formula  case  functional  remark  E_a(vacancy hop) − E_a(Ta self-hop), from barrier difference minus vacancy binding [eV]
Cu on Ta's site in amorphous Ru37Ta37N26  mean over sites  PBEsol on r2SCAN geometries  not checked against measurements; a learned potential made the glass; only 1 site gave a value; sites were chosen for an easy hop of the host's atom  -0.49
Bi_Ta in a-Ta₅₀N₃₂O₁₈  mean over sites  RPBE on r2SCAN geometries  not checked against measurements; a learned potential made the glass; some hops end in hardly any well; some hops differ from the host atom's; only 2 sites gave a value; sites were chosen for an easy hop of the host's atom  -0.98
Al_Ta in a-Ta₅₀C₂₅N₂₅  mean over sites  r2SCAN  not checked against measurements; a learned potential made the glass; some hops end in hardly any well; only 1 site gave a value; sites were chosen for an easy hop of the host's atom  -1.88
Sb on Ta's site in amorphous Ni50Ta50  mean over sites  PBEsol on r2SCAN geometries  the same calculation in r2SCAN missed its lab check; a learned potential made the glass; only 2 sites gave a value; sites were chosen for an easy hop of the host's atom  -0.38
Bi_Ta in a-TaC  mean over sites  RPBE on r2SCAN geometries  not checked against measurements; a learned potential made the glass; some hops don't start from their lowest state; some hops differ from the host atom's; only 1 site gave a value; sites were chosen for an easy hop of the host's atom  -1.73